First-principles data

Formula, Symmetry, System, Method, Result
Ga3P2Sb, Imm2, -, DFT (PBE), lattice constant a 4.057 Å; lattice constant b 12.16 Å; lattice constant c 5.733 Å; density 4.614 g/cm³; mean distance to the nearest neighbour 2.429 Å
Al3AsP2, "P3m1, No. 156", uniaxial strain ε = -0.75% along [0001], SevenNet-0 (machine-learned potential), volume 21.6 Å³ per atom